{"compound": "cubic Y₂O₃", "space_group": "Ia-3", "system": "substitutional zinc impurity at the yttrium site (Zn(Y)), charge +1, spin 1, on the Y site with 6 O at a mean 2.28 Å, about C2 symmetry, nucleus: Y with 6 O at 2.23 to 2.36 Å, 2.36 Å from the atom with the most spin, mean of 2 alike", "method": "DD-PBE0 on HSE06 geometries", "remark": "a lower, rearranged state exists", "spin-up minus spin-down electron count in the atom's Voronoi cell [electrons]": -0.006}
{"compound": "reaction Si2H6* → 2 SiH3* on Si-terminated tetragonal MoSi2(112) precovered with 2.4 (CH3)3CN per nm²", "system": "1.65 nm² surface supercell", "method": "harmonic transition-state theory on optB88-vdW//rev-vdW-DF2", "remark": "the same calculation in rev-vdW-DF2 missed its lab check on clean surfaces' barriers", "log₁₀ of the forward rate constant k_f (s⁻¹) at 200 °C": -3.8, "log₁₀ of the forward rate constant k_f (s⁻¹) at 300 °C": -1.3, "log₁₀ of the forward rate constant k_f (s⁻¹) at 400 °C": 0.4, "log10 of the reverse rate coefficient in s⁻¹ per surface site at 300 °C, for unit coverages of the reacting species": -4.3, "log10 γ (reaction probability per gas-phase collision with the surface, no blocking by the layer, 300 °C)": -12.7}
{"compound": "monoclinic Ga₂O₃", "system": "substitutional rhenium impurity at the gallium site (Re(Ga)), charge +1, spin 3/2, on the Ga site with 6 O at a mean 2.00 Å, about Cs symmetry, nucleus: Ga with 6 O at 1.91 to 2.14 Å, 3.15 Å from the atom with the most spin, mean of 2 alike", "method": "DD-PBE0 on HSE06 geometries", "⁶⁹Ga quadrupole coupling constant [MHz]": 12.0, "spin-up minus spin-down electron count in the atom's Voronoi cell [electrons]": 0.007}
{"compound": "single Au adatom on the Al(110) surface", "method": "transition-state theory on r²SCAN+rVV10", "remark": "this method missed its lab check on barriers", "single-path hopping rate in the second most favourable direction at 25 °C [s⁻¹]": 6.6e-06, "single-path hopping rate in the second most favourable direction at 100 °C [s⁻¹]": 0.023, "single-path hopping rate in the second most favourable direction at 250 °C [s⁻¹]": 240, "single-path hopping rate in the second most favourable direction at 400 °C [s⁻¹]": 42000}
{"compound": "pristine copper (110) substrate", "system": "C atom (in C2H5Zn; bonded to 2 H, C and Zn) of the adsorbed product of the step ZnEt2 → ZnEt* + Et*, coverage = 0.93/nm2", "method": "PBEsol ΔSCF on r²SCAN+rVV10 geometries", "remark": "its lab check passed, but had no case like this; the product may have lower forms", "C 1s binding energy (referenced to the Fermi level, calibrated to one measured line) [eV]": 283.12}
{"compound": "gallium phosphide GaP", "space_group": "F-43m", "system": "interstitial Cu at the core of the pure-edge Lomer dislocation with P core atoms, Burgers vector 1/2⟨110⟩, line along ⟨110⟩, glide plane (001), core structure: 5/7 ring, one defect per 15.4 Å of line", "method": "DFT (r2SCAN)", "remark": "this method missed its lab check in Si; may be much too strong, as the cell's other dislocations add to the shear; the crystal between the cell's cores is strongly sheared", "dislocation binding energy of the defect with charge 0, positive if attractive [eV]": 0.67}
{"compound": "gaseous Hf(OMe)4(thf)", "system": "name: tetramethoxo(tetrahydrofuran)hafnium", "method": "ωB97X-D3(BJ)", "zero-point vibrational energy [eV]": 7.790}
{"compound": "RhCl(CO)₂* + Al* → Rh(CO)₂* + AlCl* step on the (100) surface of Rh", "method": "rev-vdW-DF2", "d_TS(Rh-Cl), breaking bond [Å]": 3.47, "length of the forming Cl-Al bond in the transition state [Å]": 2.75, "magnitude of the imaginary frequency at the transition state in the rigid-slab approximation [cm^-1]": 104, "q_ads(TS), net Bader charge [e]": 0.62, "ZPE correction to the forward barrier [eV]": -0.01}
{"compound": "N_O + F near the interface of amorphous SiO₂ on amorphous InGaZnO₄", "system": "in the amorphous InGaZnO₄, 1.3 Å away from interface 1", "method": "hybrid DFT (HSE06)", "remark": "one site in one model; its depth differs with its charge", "integrated spin density in charge state 0 [μ_B]": 0.00}
{"compound": "gallium nitride GaN", "system": "substitutional strontium impurity at the gallium site (Sr(Ga)), charge +1, spin 1, about Cs symmetry, nucleus: Ga with 4 N at 1.91 to 1.96 Å, 1.96 Å from the atom with the most spin, mean of 2 alike", "method": "r²SCAN on HSE06 geometries", "⁶⁹Ga quadrupole coupling constant [MHz]": 19.2, "spin-up minus spin-down electron count in the atom's Voronoi cell [electrons]": -0.008}
{"compound": "reconstructed (101) surface of α-cristobalite SiO₂ with NH₂, with 3.7 HF per nm² adsorbed", "system": "reaction HF(g) → HF(surface, split or whole), surface unit cell of 1.63 nm²", "method": "r²SCAN+rVV10", "remark": "not checked against measurements; the surface is metastable, as it has a lower form", "coverage-averaged reaction energy, 0 → this coverage [eV]": -1.23, "mean ΔE_rxn from 2.5 nm⁻² up to this coverage [eV]": -1.12}
{"compound": "a 6-atom Ag cluster on monolayer 1T-SnS2", "system": "lowest form found, unreacted with the surface", "method": "r²SCAN+rVV10", "remark": "this method missed its lab check", "per-atom dissociation energy of the supported cluster into isolated adatoms [eV]": 0.35, "reaction energy for cluster(N) → cluster(N−1) + isolated adatom, all adsorbed [eV]": 0.59, "E_form per atom (vs. bulk metal) [eV]": 1.06, "energy released per atom on forming the adsorbed cluster from free gas-phase atoms (positive if exothermic) [eV]": 2.11, "E_4 + E_2 − E_N (adsorbed clusters, N the total number of atoms) [eV]": 1.26, "E_3 + E_3 − E_N (adsorbed clusters, N the total number of atoms) [eV]": 0.92}
{"compound": "interstitial O in amorphous In-Zn oxide (In:Zn = 1:3)", "system": "at a site where it rests at charge 0 as a peroxide ion, with O bonded to Zn at 2.01 Å, Zn at 2.09 Å, In at 2.21 Å, and O bonded to Zn at 1.97 Å, In at 2.15 Å", "method": "HSE06 (relaxed in HSE06)", "remark": "a learned potential made the glass; not checked against measurements, and a related check on crystals missed; the RPA puts such levels lower in energy; one site in one model", "trap depth E_c − E_t (0/−2) [eV]": 0.47}
{"compound": "NaCl-type AlN with 4.17% In and 4.17% Lu substitution on the cation sublattice", "system": "zero pressure, one Al₄₄In₂Lu₂N₄₈ SQS", "method": "HSE06 on r²SCAN+rVV10 geometries", "remark": "this method missed its lab check", "calculated VBM–CBM gap (counting any defect levels) [eV]": 5.20}
{"compound": "amorphous In2O3", "system": "In atom (bonded to 4 O at 2.03 to 2.11 Å), defect-free, quenched sample 7", "method": "LAK on r²SCAN geometries", "remark": "such values missed their lab check, which had only other elements; a learned potential made the glass", "¹¹⁵In NMR quadrupolar coupling parameter C_Q [MHz]": -275}
{"compound": "amorphous In-Ga-O with In:Ga = 1:2", "system": "O atom (bonded to 1 In and 2 Ga; 2.97 Å from the defect) at an O vacancy (charge 0; the missing O was bonded to 2 In and 1 Ga; nearest metals In at 1.6 Å, Ga at 1.8 Å, In at 2.7 Å, Ga at 3.0 Å and Ga at 3.3 Å)", "method": "HSE06 on r²SCAN geometries", "remark": "such values missed their lab check; a learned potential made the glass", "¹⁷O C_Q [MHz]": 6.02}
{"compound": "gaseous RuMe(CO)", "system": "name: carbonyl(methyl)ruthenium", "method": "G0W0@ωB97X-D3(BJ)//ωB97X-D3(BJ)", "remark": "not checked against measurements", "binding energy of the occupied level numbered 13 from the HOMO, degenerate sets counted once [eV]": 21.5, "binding energy of the occupied level numbered 14 from the HOMO, degenerate sets counted once [eV]": 33.4}
{"compound": "N_O defect near the interface between amorphous Al₂O₃ and the amorphous InGaZn₄O₇ beneath it", "system": "0.3 Å into the amorphous Al2O3 from interface 1, at a site bonded to 1 Al + 1 Ga + 2 Zn, Fermi level at the VBM of amorphous InGaZn4O7, against N2 molecules and O2 molecules", "method": "DFT (r2SCAN)", "remark": "one site in one model; not converged with the cell's size; not checked against measurements", "formation energy of the defect with charge q = +1 [eV]": 4.45}
{"compound": "gas-phase dissociation Cu(acac)(NMe3) → Cu(NMe3) + acac", "system": "acac: acetylacetonato", "method": "ωB97M-V//ωB97X-D3(BJ)", "remark": "not checked against measurements", "bond cleavage energy at 0 K [eV]": 4.10}
{"compound": "a-In–Ga–Zn–O with cation ratio In:Ga:Zn = 1:4:1", "system": "O atom (bonded to 1 In, 1 Ga and 1 Zn; 3.23 Å from the defect) at interstitial H (charge -1; as H on metal; nearest metals Ga at 1.6 Å, Ga at 1.6 Å, Ga at 2.5 Å, Ga at 3.1 Å and Ga at 3.3 Å)", "method": "DFT (r2SCAN)", "remark": "not checked against measurements; a learned potential made the glass; usually not the lowest form at this charge; includes a lasting rearrangement of the glass; without the cell's charged background, about 0.2 eV higher per unit of positive charge; with the core hole its sign may differ", "initial-state ΔBE(O 1s) vs. the O mean in the defect-free film [eV]": -0.02, "initial-state O 1s core-level shift (CLS) from the same atom's binding energy in the pristine structure [eV]": -0.06}
{"compound": "Nb_Ge-doped rutile-type GeO₂ (P42/mnm) at 2.08% Ge-site occupancy (7.5×10^20 cm^-3)", "system": "periodic dopants in the neutral charge state, lattice vectors of the r2SCAN-relaxed undoped host, spin-orbit effects omitted", "method": "DFT (r2SCAN)", "remark": "not checked against measurements", "calculated mean energy of the majority-spin in-gap impurity band above the valence band maximum [eV]": 2.38, "calculated bottom of the majority-spin impurity band in the band gap, measured from the valence band maximum [eV]": 2.38, "calculated highest energy of the dopant-induced gap band in the majority spin channel with respect to the VBM [eV]": 2.39, "occupancy of the majority-spin in-gap impurity band [%]": 99, "percentage niobium character of the dopant-induced in-gap band in the majority spin channel [%]": 79, "contribution of the atoms neighboring Nb to the majority-spin in-gap impurity band [%]": 4}
{"compound": "amorphous In-Zn-O with In:Zn = 1:2", "system": "Zn atom (bonded to 4 O; to 5 O without the defect; 3.36 Å from the defect) at an O vacancy (charge +2; the missing O was bonded to 2 In and 1 Zn; nearest metals In at 2.1 Å, Zn at 2.2 Å, In at 2.3 Å, Zn at 2.6 Å and Zn at 3.2 Å)", "method": "HSE06 on r²SCAN geometries", "remark": "such values missed their lab check; a learned potential made the glass; the sign means little, as η is near 1", "⁶⁷Zn quadrupole coupling constant (C_Q) [MHz]": 16.8}
{"compound": "nitrogen vacancy near the interface of (1-100)-oriented GaN with Si₃N₄", "system": "z = 0.5 Å into GaN, with z = 0 at interface 2, site surrounded by 3 Ga and 1 Si nearest neighbours", "method": "DFT (r2SCAN)", "remark": "one site in one model; shallow levels aren't counted; includes a wider rearrangement of the stack", "lowest-energy charge state with the Fermi level at the GaN valence band edge [e]": 3, "stable charge q at the GaN conduction-band edge Fermi level position [e]": -1}
{"compound": "the reaction SiHN(C(CH3)(NCH(CH3)2))(CH(CH3)2)* → iPr-amd* + SiH* on Co/Si-terminated CoSi2(110)", "system": "iPr-amd: N,N'-diisopropylacetamidinate", "method": "r²SCAN+rVV10//rev-vdW-DF2", "remark": "not checked against measurements", "ΔE of reaction with adsorbates at infinite separation [eV]": -0.72}
{"compound": "the gas-phase reaction TiF(OMe)3 → Ti(OMe)3 + F", "method": "PBE0-D3(BJ)", "reaction entropy at 298 K and 1 bar [J/(mol K)]": 155}
{"compound": "2H-WSe2 (P63/mmc) with O on 6.25% of the Se sites (2.0×10²¹ cm⁻³)", "system": "bulk layered crystal, periodic array of neutral dopants, at the undoped r2SCAN+rVV10 lattice, no spin-orbit coupling", "method": "TASK on r²SCAN+rVV10 geometries", "remark": "not checked against measurements", "E_c(0.25 of K→H) − E_CBM in the undoped host [eV]": 0.097, "change on doping in the energy of the conduction valley at 0.25 of the way from K to H relative to the band edge [eV]": -0.262, "depth of the valence valley at K below the valence band edge in the undoped host [eV]": 0.222, "change in the K-point valence valley depth below the VBM due to doping [eV]": 0.235}
{"compound": "4H-SiC(11-20)/SiO₂ interface structure", "system": "O atom (bonded to 3 Si at 1.84 to 1.86 Å; 0.3 Å from the defect's centre; 2.5 Å into the 4H-SiC from the interface) at a C vacancy (charge +2; 2.2 Å into the 4H-SiC from the interface) in a stack", "method": "HSE06 ΔSCF", "remark": "atoms' shifts narrowly missed their lab check; one small model of the interface; atoms move off their sites; includes this model's interface dipole", "O 1s CLS vs. mean BE inside defect-free a-SiO₂ [eV]": 1.74}
{"compound": "amorphous In-Ga-O with In:Ga = 1:5", "system": "Ga atom (bonded to 4 O; 3.26 Å from the defect) at an O vacancy (charge 0; the missing O was bonded to 3 Ga; nearest metals Ga at 1.4 Å, Ga at 1.7 Å, Ga at 2.8 Å, Ga at 3.1 Å and Ga at 3.3 Å)", "method": "HSE06 on r²SCAN geometries", "remark": "such values missed their lab check; a learned potential made the glass; includes a lasting rearrangement of the glass; the sign means little, as η is near 1", "quadrupole interaction constant C_Q of the ⁷¹Ga nucleus [MHz]": 19.4}
{"compound": "amorphous In-Ga-Zn oxide (In:Ga:Zn = 5:1:6)", "system": "Ga atom (with a share of the trapped electrons; neighbours O at 1.84, 1.86 and 1.94 Å; nearest metal Zn at 2.65 Å; 1.41 Å from the defect) at an O vacancy (charge 0; the missing O was bonded to 1 In, 1 Ga and 2 Zn; nearest metals Ga at 1.4 Å, Zn at 1.6 Å, Zn at 1.7 Å, In at 2.7 Å and Zn at 3.3 Å)", "method": "LAK ΔSCF on r²SCAN geometries", "remark": "not checked against measurements; a learned potential made the glass", "core-electron binding energy shift ΔCEBE of Ga 2p from the Ga mean in the defect-free film [eV]": 0.02}
{"compound": "gaseous TiCp2Cl", "system": "name: chlorobis(cyclopentadienyl)titanium", "method": "G0W0@ωB97X-D3(BJ)//ωB97X-D3(BJ)", "remark": "not checked against measurements", "binding energy of the occupied level numbered 13 from the HOMO, degenerate sets counted once [eV]": 17.8, "binding energy of the occupied level numbered 14 from the HOMO, degenerate sets counted once [eV]": 18.2, "binding energy of the occupied level numbered 15 from the HOMO, degenerate sets counted once [eV]": 22.7, "binding energy of the occupied level numbered 16 from the HOMO, degenerate sets counted once [eV]": 22.8, "binding energy of the occupied level numbered 17 from the HOMO, degenerate sets counted once [eV]": 27.2}
{"compound": "gaseous As(OEt)", "system": "name: ethoxoarsenic", "method": "G0W0@ωB97X-D3(BJ)//ωB97X-D3(BJ)", "remark": "not checked against measurements", "binding energy of the occupied level numbered 13 from the HOMO, degenerate sets counted once [eV]": 18.2, "binding energy of the occupied level numbered 14 from the HOMO, degenerate sets counted once [eV]": 19.3, "binding energy of the occupied level numbered 15 from the HOMO, degenerate sets counted once [eV]": 20.7, "binding energy of the occupied level numbered 16 from the HOMO, degenerate sets counted once [eV]": 20.8, "binding energy of the occupied level numbered 17 from the HOMO, degenerate sets counted once [eV]": 24.4, "binding energy of the occupied level numbered 18 from the HOMO, degenerate sets counted once [eV]": 31.0}
{"compound": "thermally activated (plasma-free) ALD of Ti₅Si₃ on Ti₅Si₃(0001) exposing both Si and Ti, half-cycles in the order Ti(CH₃)Cl₃, SiH₃CH₃", "system": "doses: 10 Pa for 2 s then 100 Pa for 10 s, with 5 s purges", "method": "a mean-field microkinetic model on rev-vdW-DF2 (worse than guessing on published processes)", "remark": "this model missed its lab check; growth from the precursor alone may be false; the model has no sink for the precursor's carbon, so any that stays limits growth; saturation is unsure, as dense layers rebuild the surface; no growth of Ti5Si3, with solid SiC favoured; that may be false, as this functional puts deposition too far uphill", "net growth per cycle (GPC) of Si at 300 °C [atoms/nm²]": 0.00, "net growth per cycle (GPC) of Ti at 300 °C [atoms/nm²]": 0.00, "net growth per cycle (GPC) of Si at 400 °C [atoms/nm²]": 0.00, "net growth per cycle (GPC) of Ti at 400 °C [atoms/nm²]": 0.00}